DFT results

formula & system & method & interstitial hydrogen diffusion barrier (MLIP, neutral supercell, easiest path) [eV] \\
\hline
NiAs-type vanadium monotelluride & ion: H, by: interstitial, charge: 0, directions: 1 & a learned potential (on structures that it relaxed and DFT didn't) & 0.46 \\